First-principles data

ωB97X-D3(BJ) gives the pre-reaction complex of the gas-phase protolysis NbCl5 + PH3 → Nb(PH2)Cl4 + HCl (singlet) a Nb-Cl distance (bond that the reaction breaks) of 2.32 Å, a Nb-Cl Mayer bond order (bond that the reaction breaks) of 1.10, a H-P distance (bond that the reaction breaks) of 1.41 Å, a H-P Mayer bond order (bond that the reaction breaks) of 0.95, a Nb-P distance (bond that the reaction forms) of 2.65 Å and a Nb-P Mayer bond order (bond that the reaction forms) of 0.61.